compound	symmetry	functional	remark	bulk modulus [GPa]
Hg$_{4}$SSe$_{3}$	Amm2	r2SCAN	-	52
Ca3Ni7Si2	R-3m	MACE-MPA-0 (machine-learned potential)	-	88
MgRuO$_{3}$	P6$_{3}$22	N12	-	136
SrPb$_{2}$SnO	P4/mmm	PBEsol	-	57
Ta$_{8}$Pt	I4/mmm	PET-OMat-S (machine-learned potential)	-	200
Ag$_{2}$Al$_{7}$	P$\bar{3}$1m	SevenNet-0 (machine-learned potential)	-	76
Mg$_{7}$Sn	I4/mmm	PBEsol	-	41
CdZnTe2	I-42d	PBEsol	-	46
Hf$_{2}$Ni$_{4}$ZnGa	P$\bar{3}$m1	PET-OMat-S (machine-learned potential)	-	158
V2IrRh5	Amm2	HSE06	-	308
AlGaPSb	Pm	r2SCAN	-	68
BaCu$_{2}$In	P6$_{3}$/mmc	LDA	-	54
Nb$_{4}$RhPt$_{3}$	P4/mmm	PET-OMAD-S (machine-learned potential)	-	221
Th3ZrN4I4	I4mm	SevenNet-l3i5+D3(BJ) (machine-learned potential)	-	35
L21 TiRu$_{2}$Si	-	vdW-DF2	-	204
Ni5Pt3Pd6Al2	C2	EAM (force field)	-	184
LaNdAl2O2Se4	Cm	MACE-MPA-0 (machine-learned potential)	-	84
YHf$_{2}$N$_{3}$	P$\bar{3}$m1	PBEsol	-	243
InGaTe$_{5}$	Cmc2$_{1}$	PET-OMAD-S+D3(BJ) (machine-learned potential)	-	31
LaAlS$_{3}$	R$\bar{3}$c	PBEsol	doubtful: the cell is unstable against strain in DFT	88
Cd6MgZnS6Se2	Fmm2	PET-OMAD-S (machine-learned potential)	-	59
MgZn$_{3}$S$_{2}$Te$_{2}$	Pm	SevenNet-0 (machine-learned potential)	-	48
Ru2BiPb3	C2/m	PBEsol	-	44
SrFe$_{2}$NAs	Cmcm	PET-OMat-S (machine-learned potential)	-	99